Computed values

AlSnSbO$_6$ [P$\bar{3}$1c], Mn$_{Sn}$ center, Δμ at the growth limit of lowest defect ΔH$_f$ by r2SCAN with HSE06 band edges (remark: further charges may be stable) => formation energy with Fermi level in mid gap 1.52 eV
Hf$_3$O$_3$N$_2$ [Cmcm], C$_{O}$ center, Wyckoff 4c, x = 0, y = 0.75, z = 0.25, in the chemical potential limit that most favors the defect by r2SCAN with HSE06 band edges (remark: further charges may be stable) => formation energy with Fermi level in mid gap 2.70 eV
geikielite (magnesium titanium trioxide) [R$\bar{3}$], Al$_{Ti}$ center, Δμ at the growth limit of lowest defect ΔH$_f$ by r2SCAN with HSE06 band edges => formation energy with Fermi level in mid gap 0.77 eV
BaHI$_3$O$_9$ [P2$_1$/c], K$_{Ba}$ center, assuming phase equilibrium with the bulk decomposition products by r2SCAN with HSE06 band edges => formation energy with Fermi level in mid gap -0.12 eV